Simulation summary

Q: What does PET-OMAD-S (machine-learned potential) give for rock-salt SiC (Fm-3m)?
A: The energy relative to the R3m phase is 657.4 meV/atom.